formula; symmetry; case; functional; remark; result
SnSiGe2; P-4m2; under biaxial strain of -0.75% in the (100) plane; DFT-PBE; -; "DOS within ~0.2 eV of E_F 0.025 states/eV per atom; energy difference ΔE with respect to the unstrained lattice 1.280 meV atom⁻¹; ⟨σ_∥⟩ (tension positive) -0.991 GPa"
LiY2Pt; Fm-3m; -; DFT-PBEsol; -; "DOS within ~0.2 eV of E_F 0.770 states/eV per atom; ⟨v_F⟩ 3.144 10⁵ m/s"
Ni3Ge2; P-6m2; -; DFT-PBEsol; -; DOS within ~0.2 eV of E_F 0.471 states/eV per atom
Al5CuRu2IrCo; Pm; -; DFT-PBEsol; -; "DOS within ~0.2 eV of E_F 0.323 states/eV per atom; DOS spin polarization near E_F -1.44 %; largest local spin magnetic moment μ_spin 0.194 Bohr magnetons"
AlB2-type ScB2; P6/mmm; at 3 GPa; DFT (r2SCAN); -; "DOS within ~0.2 eV of E_F 0.276 states/eV per atom; ⟨v_F⟩ 6.353 10⁵ m/s"
Fe5Co4Ni; R-3m; +1.5% biaxial strain in the (0001) plane; DFT-PBEsol; doubtful: the average over energy may be far from the value at the Fermi level itself, and can even change the other way; "DOS within ~0.2 eV of E_F 1.021 states/eV per atom; DOS spin polarization near E_F -70.87 %"
Ni6FeMn; P4/mmm; -; optB86b-vdW; -; "DOS within ~0.2 eV of E_F 0.796 states/eV per atom; DOS spin polarization near E_F -29.49 %; largest local spin magnetic moment μ_spin 3.214 Bohr magnetons"
hexagonal MgB2; -; -; WC; -; "DOS within ~0.2 eV of E_F 0.233 states/eV per atom; ⟨v_F⟩ 8.374 10⁵ m/s"
Ti6BC3; Amm2; -; DFT (r2SCAN); -; DOS within ~0.2 eV of E_F 0.797 states/eV per atom
MoCrNb; P3m1; constrained to the NbWMo lattice; DFT-PBEsol; -; "DOS within ~0.2 eV of E_F 0.648 states/eV per atom; ⟨v_F⟩ 5.820 10⁵ m/s"
PbSiGe2; P3m1; -3% biaxial strain in the (11-20) plane; r²SCAN+D3(BJ); -; DOS within ~0.2 eV of E_F 0.149 states/eV per atom
PbZn2Hg; F-43m; -; DFT-PBE; -; "DOS within ~0.2 eV of E_F 0.467 states/eV per atom; ⟨v_F⟩ 10.52 10⁵ m/s"
In3NPAs; P3m1; +1.5% axial strain in the [0001] direction; PBE+D3(BJ); -; "DOS within ~0.2 eV of E_F 0.127 states/eV per atom; energy difference ΔE with respect to the unstrained lattice 1.808 meV atom⁻¹; σ (uniaxial, tension positive) 1.633 GPa"
SnSi3C2Ge2; Pmm2; under biaxial strain of +2.4% in the (001) plane; GFN1-xTB (tight binding); -; "DOS within ~0.2 eV of E_F 0.138 states/eV per atom; energy difference ΔE with respect to the unstrained lattice 8.637 meV atom⁻¹; ⟨σ_∥⟩ (tension positive) 3.279 GPa"
PtCu; P4/mmm; P = 3 GPa; vdW-DF2; doubtful; DOS within ~0.2 eV of E_F 0.820 states/eV per atom
MoZrN2; P-3m1; +2% axial strain in the [0001] direction; DFT-PBEsol; -; "DOS within ~0.2 eV of E_F 0.290 states/eV per atom; energy difference ΔE with respect to the unstrained lattice 8.174 meV atom⁻¹; σ (uniaxial, tension positive) 12.19 GPa"
Pb4C3Ge; Amm2; under biaxial strain of -2% in the (010) plane; rev-vdW-DF2; -; "DOS within ~0.2 eV of E_F 0.193 states/eV per atom; energy difference ΔE with respect to the unstrained lattice 6.662 meV atom⁻¹; ⟨σ_∥⟩ (tension positive) -2.317 GPa"
ZnCdSnO3; Imm2; -; DFT-PBE; -; DOS within ~0.2 eV of E_F 0.127 states/eV per atom
Ni2LaSi3; P6/mmm; -; LAK; -; DOS within ~0.2 eV of E_F 0.460 states/eV per atom
Pb4Sb2O; I4/mmm; -; LAK; doubtful; DOS within ~0.2 eV of E_F 0.062 states/eV per atom
SiSn; P3m1; -; DFT-PBE; -; DOS within ~0.2 eV of E_F 0.172 states/eV per atom
BiPd; P63/mmc; -; DFT (r2SCAN); -; "DOS within ~0.2 eV of E_F 0.435 states/eV per atom; ⟨v_F⟩ 8.956 10⁵ m/s"
NiRu2VSi4; Pm; constrained to the HfRu2NiSi4 lattice; WC; doubtful: the average over energy may be far from the value at the Fermi level itself, and can even change the other way; DOS within ~0.2 eV of E_F 0.590 states/eV per atom
GaIn4PAs4; I4mm; -4.5% axial strain in the [100] direction; DFT-PBE; -; "DOS within ~0.2 eV of E_F 0.522 states/eV per atom; energy difference ΔE with respect to the unstrained lattice 9.008 meV atom⁻¹; σ (uniaxial, tension positive) -2.849 GPa"